Calculated properties

1. As₄CsFO₆ (space group P1): rev-vdW-DF2 atomic volume 18.8 A^3/atom
2. BC₃Mo₅W (space group Amm2): r2SCAN formation enthalpy -0.12 eV atom⁻¹
3. calcium titanium trioxide (CaTiO₃) (space group P4/mbm): HSE06 total magnetic moment per atom 0.00 μ_B/atom
4. Be₂F₅Rb (space group P321): r2SCAN+rVV10 density ρ 2.99 g/cc, decomposition energy ΔEd (compound minus competing phases) 5 meV per atom, cohesive energy Ec 5.09 eV atom⁻¹
5. CoMnS₂ (space group P4̄m2): r2SCAN total magnetic moment per atom 0.50 μ_B/atom
6. rubidium iron molybdate (RbFeMo₂O₈) (space group P3̄m1): PBEsol+DMFT at 600 K, paramagnetic largest equal-time local moment along one axis in DMFT 4.69 μ_B, DMFT long-time local moment along one axis in the paramagnetic state, maximum over sites 4.7 μ_B, PM-phase electronic gap within DMFT 3.2 eV
7. AsCsZn (space group P6̄m2): r2SCAN+rVV10 atomic volume 30.0 A^3/atom
8. Cl₃PdTl (space group Cmcm): HSE06 formation enthalpy -0.77 eV atom⁻¹
9. Fe₃Ir₃NiRh (space group R3m): r2SCAN atomic volume 13.1 A^3/atom
10. CrO₃Tl (space group Pnma): r2SCAN density ρ 9.14 g/cc, decomposition energy ΔEd (compound minus competing phases) 142 meV per atom, cohesive energy Ec 4.41 eV atom⁻¹
11. CrMoO4 (space group Pnc2): r2SCAN total magnetic moment per atom 0.67 μ_B/atom
12. L10 MnIr (space group P4/mmm): PBE calculated energy gap 0.00 eV
13. ruthenium tetraphosphide (RuP₄) (space group P1̄): HSE06 calculated smallest valence-to-conduction band separation at the same k-point 2.02 eV [experimental value: RuP4 (r, CdP4 type, P21/c): band gap = 0.38 eV (powder, 300 to 500 K, thermal gap, twice the resistivity activation energy, resistivity vs temperature)]
14. BaMn₂O₅Sm (space group P4/mmm): r2SCAN atomic volume 13.2 A^3/atom
15. Li3LaSb2 (space group P-3m1): HSE06 calculated smallest valence-to-conduction band separation at the same k-point 1.15 eV
16. CdCo₃N (space group Pm3̄m): r2SCAN total magnetic moment per atom 0.75 μ_B/atom
17. antiperovskite Co₃InN: PBE maximum local magnetic moment 0.92 μ_B, Js 0.59 T, absolute DOS spin polarization at EF 33 %, energy advantage of parallel spin alignment over the best alternative arrangement 48 meV per magnetic atom
18. Cl₆Cs₂CuIn (space group R3̄m): r2SCAN+rVV10 density ρ 4.05 g/cc, decomposition energy ΔEd (compound minus competing phases) 14 meV per atom, cohesive energy Ec 3.34 eV atom⁻¹
19. TlAl2AsO6 (space group Cmcm): r2SCAN+rVV10 density ρ 5.22 g/cc, decomposition energy ΔEd (compound minus competing phases) 75 meV per atom, cohesive energy Ec 5.26 eV atom⁻¹
20. Cu2MoSe4 (space group I-42m): PBE density ρ 4.81 g/cc, decomposition energy ΔEd (compound minus competing phases) 9 meV per atom, cohesive energy Ec 3.77 eV atom⁻¹
21. AgI₅Li₄ (space group I4̄): an optimally tuned hybrid (PBE-based) tuned fraction of short-range exact exchange 53.2 %, spread Ω of the Wannier function used in the optimal tuning 2.28 Å²
22. Ba4Nb5O11 (space group P4/mmm): r2SCAN atomic volume 15.2 A^3/atom
23. CoHfSc₂ (space group Cmcm): PBE total magnetic moment per atom 0.00 μ_B/atom
24. Cs34Sr7S24 (space group P1): HSE06 under pressure (with r2SCAN's cells and pressures) derivative of the minimum direct HSE06 bandgap with respect to ln V -2.04 eV